HZO (Pc), complex formed by an oxygen vacancy defect and silicon substituting for hafnium, O position, neighbour shell 2 Hf + 1 Zr averaging 2.11 Å, spin moment 1 μB at q = -1, 0 μB at q = -2 by DD-r2SCAN (remark: it has rearranged away from the named sites) => transition level above valence band (-1/-2) 5.29 eV, transition level below conduction band (-1/-2) 1.04 eV
MFM capacitor at 0 V (ferroelectric: tetragonal P4mm BaTiO3 (001), both electrodes: Pt (001)), 17 cation planes (TiO2 termination), fcc Pt in-plane strained to match the film, abrupt single-domain, top-side terminal cations entirely replaced by Hf, P up with the top interface on its head side by r2SCAN+rVV10 (remark: the same calculation in HSE06 missed its lab check) => electron barrier (interface that the polarization points away from) 0.36 eV, electron barrier (interface that the polarization points toward) 0.63 eV, hole barrier (interface that the polarization points away from) 1.87 eV, hole barrier (interface that the polarization points toward) 1.60 eV
amorphous gallium zinc oxide with an atomic Ga:Zn ratio of 5:1, O atom (bonded to 2 Ga and 1 Zn; 3.21 Å from the defect) at an O vacancy with one H 2.1 Å away (charge -1; as H on metal; the missing O was bonded to 3 Ga; the metals nearest to the vacant site are Ga at 1.5 Å, Ga at 1.6 Å, Ga at 2.1 Å, Ga at 3.2 Å and Zn at 3.3 Å) by HSE06 on r2SCAN geometries (remark: such values missed their lab check; a learned potential made the glass; metals trap two of the electrons) => quadrupole coupling C_Q of ¹⁷O -5.26 MHz
amorphous In-Zn oxide (In:Zn = 1:3), O atom (bonded to 4 Zn; 2.97 Å from the defect) at an O vacancy holding one H (charge +1; as H on metal; the missing O was bonded to 4 Zn; nearest metals Zn at 1.9 Å, Zn at 2.0 Å, Zn at 2.1 Å, Zn at 2.7 Å and Zn at 3.4 Å) by LAK on r2SCAN geometries (remark: such values missed their lab check; a learned potential made the glass) => quadrupole coupling C_Q of ¹⁷O -2.54 MHz
a-InGaZnO (In:Ga:Zn = 4:1:1), In atom (bonded to 5 O; 2.70 Å from the defect) at interstitial H (charge -1; as a hydroxyl; nearest metals In at 2.6 Å, In at 2.7 Å, In at 2.7 Å, In at 2.7 Å and In at 2.7 Å) by LAK on r2SCAN geometries (remark: such values missed their lab check, which had only other elements; a learned potential made the glass; the structure isn't a minimum in HSE06; it may ionize in a larger cell; metals trap two of the electrons, and in HSE06 such forms are almost never as stable as charge +1) => quadrupole coupling C_Q of ¹¹⁵In -166 MHz
clean C54-TiSi2(001), O atom (in C6MoO5; bonded to C; one of 4 alike) of reacted Mo(CO)6 (split into C6MoO5 (on Si and Ti) and O (on Si and Ti)), surface coverage 0.64 nm⁻² by r2SCAN+rVV10 (remark: the thin slab distorts; the surface is metastable, as it has a lower form; other products may be lower) => bond length O-C 1.15 Å, height above the adsorbate-free surface's top heavy atom 3.2 Å
C on Si's site with added H near the interface of nitrided SiO2 on 4H-SiC(11-20), 2.3 Å on the 4H-SiC side of interface 1 by TASK (remark: one site in one model; the passivant doesn't stay bonded at the defect; the same calculation in HSE06 missed its lab check) => transition level above valence band of 4H-SiC (+1/0) 1.45 eV, transition level above valence band of 4H-SiC (0/-1) 2.22 eV
alpha-cristobalite SiO2 (101) surface carrying 4.9 × 10¹⁴ single silanols/cm², loss peak (mostly the umbrella of CH3 bonded to Si) in the infrared difference spectrum (after less before, reacting groups only, field normal to the surface, 20 cm-1 line width) of the step O-SiMe3* + SiH2(NEt2)2 → O-SiH2(NEt2)* + SiMe3(NEt2) (earlier: SiMe3(NMe2) binds at O-H and loses NMe2 as HNMe2), cell covering 1.6 square nanometres by r2SCAN+rVV10 (remark: such values missed their lab check in r2SCAN+rVV10; the product may have lower forms) => harmonic wavenumber 1274 cm-1
NbSi2 (P6222), Mn migration by the vacancy mechanism, on Nb's site, paired with a vacancy of Nb by optB86b-vdW on r2SCAN geometries (remark: not checked against measurements; an upper bound; a lower path may be missing; activation energies built on it missed their lab check) => migration barrier (in all three dimensions) 4.74 eV, top of the highest hop in which the guest moves (above the lowest guest-vacancy pair) 4.15 eV
amorphous gallium zinc oxide with an atomic Ga:Zn ratio of 2:1, Zn atom (bonded to 5 O at 1.97 to 2.23 Å), quenched, defect-free, sample ID 3 by LAK on r2SCAN geometries (remark: such values missed their lab check; a learned potential made the glass) => quadrupole coupling C_Q of ⁶⁷Zn -13.1 MHz
gas-phase dissociative ionization e⁻ + SiMe2(NMe2)2 → SiMe2(NMe2) + NMe2⁺ (rearranged) + 2 e⁻ by CCSD(T)//ωB97X-D3(BJ) (remark: not checked against measurements) => thermochemical threshold energy at 0 K 9.89 eV
ZrSiO4 (I41/amd), interstitial H, charge 0, spin 1/2, about C1 symmetry, nucleus: O with 1 Si at 1.61 Å and 2 Zr at 2.19 Å, 2.19 Å from the atom with the most spin by DD-PBE0 on HSE06 geometries (remark: this charge is never the stable one) => isotropic ¹⁷O hyperfine coupling a 5.02 MHz, axial ¹⁷O hyperfine coupling b (A∥ = a + 2b) -2.31 MHz, net spin on the atom (in its Voronoi cell) 0.047 electrons